First-principles data

Within PBEsol+DMFT, TiBr2Cl [#38] (-0.5% equibiaxial strain in (100)) is found to have a largest local d moment surviving at long times in the paramagnet of 0.542 Bohr magnetons, a largest instantaneous d-shell moment m_inst of 1.439 Bohr magnetons and a quasiparticle mass enhancement of 1.663.
Cs2FeSe2 [Ibam] was studied in PBEsol+DMFT, where its largest local d moment surviving at long times in the paramagnet equals 3.790 Bohr magnetons and its largest instantaneous d-shell moment m_inst equals 3.822 Bohr magnetons.
W3MoCu2Al10 [P4/mmm] was studied in PBEsol+DMFT, where its largest local d moment surviving at long times in the paramagnet equals 0.105 Bohr magnetons, its largest instantaneous d-shell moment m_inst equals 1.682 Bohr magnetons and its quasiparticle mass enhancement equals 1.026.
Within PBEsol+DMFT, MgCo2BiO6 [#146] (-3% equibiaxial strain in (0001)) is found to have a largest local d moment surviving at long times in the paramagnet of 0.424 Bohr magnetons, a largest instantaneous d-shell moment m_inst of 1.323 Bohr magnetons and a quasiparticle mass enhancement of 1.363.